First-principles data

At the r²SCAN level, intermetallic HfTaMo (Amm2) shows a states at the Fermi level of 0.91 per eV per atom.